{"formula": "W-for-Cu substitution at the Al-terminated θ-CuAl2(001) ∥ 2L graphene CSL interface", "case": "one solute atom per 1.08 nm², matched at 3:20 surface cells, rotated by 15°, graphene strained by 3.5% and -0.4%", "xc": "RPBE+D4", "remark": "not checked against measurements; an idealized interface, with no sites tried inside the graphene; its dispersion energy is unsure; its electronic state is unsure", "lowest segregation energy, referenced to a substitutional site in bulk CuAl2 (negative values favour segregation) [eV]": -0.27}
{"formula": "substitutional Cl on an Al site at the metastable Al-terminated θ-CuAl2(001)/N-terminated WC-type TaN(0001) coincidence interface", "case": "one solute atom per 1.08 nm², matched at 3:15 surface cells, rotated by 15°, TaN strained by 0.1% and -3.7%", "xc": "DFT (r2SCAN)", "remark": "not checked against measurements; an idealized interface, with no sites tried inside the TaN; the clean interface may be only metastable; may depend strongly on the coverage; a lower structure may exist; the solute relaxes over 1 Å off that site", "lowest segregation energy, referenced to a substitutional site in bulk CuAl2 (negative values favour segregation) [eV]": -0.97}